Computed values

r2SCAN+rVV10//rev-vdW-DF2 gives the reaction NH3* + O* → NH2* + OH* on Mo(111) (remark: the same calculation in rev-vdW-DF2 missed its lab check) an E_a relative to separately adsorbed reactants of 0.30 eV. optB88-vdW//rev-vdW-DF2 predicts that the step from cyclo[CCCH2CH2CCHCH2CH2]* and O* (initial state) to cyclo[CCCH2CH2CHCCH2CH]* and OH* (final state) on the Ir(211) facet (remark: the same calculation in rev-vdW-DF2 missed its lab check; the barrier may be too low, as DFT didn't follow the whole path) has an E_a relative to separately adsorbed reactants of 2.29 eV. RPBE//rev-vdW-DF2 gives the reaction Ru(Me-amd)2(CO)2* + O* → Ru(Me-amd)2(CO)* + CO2* on Ru(10-15) (Me-amd: N,N'-dimethylacetamidinate) (remark: only an estimate, as no saddle converged) an E_a relative to separately adsorbed reactants of 2.12 eV. r2SCAN+rVV10//rev-vdW-DF2 predicts that the reaction CH3OH* + Cl* → CH3O* + HCl* on Rh(211) (remark: the same calculation in rev-vdW-DF2 missed its lab check; freeing the products takes more than this barrier; only an estimate, as no saddle converged; the slab's lower magnetic state isn't used; a reactant or product has no intact minimum) has an E_a relative to separately adsorbed reactants of 1.39 eV.